LiCu2SbS4 (Pc)
functional: r²SCAN
remark: doubtful: it includes the strain energy of another functional's geometry
ΔH_mix relative to Cu3SbS4 (Pmn21) and Li3SbS4 (Pmn21): 4.311 meV per atom

Li2CuSbS4 (Pc)
functional: r²SCAN-L
remark: doubtful: it includes the strain energy of another functional's geometry
ΔH_mix relative to Cu3SbS4 (Pmn21) and Li3SbS4 (Pmn21): 1.737 meV per atom